GaMn2Mo(110) (space group #225), 4.1 Å film; MACE-MPA-0 (machine-learned potential); surface energy per unit area 2.0 J/m2